* Zr2Se3S [#8], two-dimensional (2D) nanosheet, 1 ML: DFT-r2SCAN direction-averaged hole mass m_h (harmonic mean) 0.206 m_e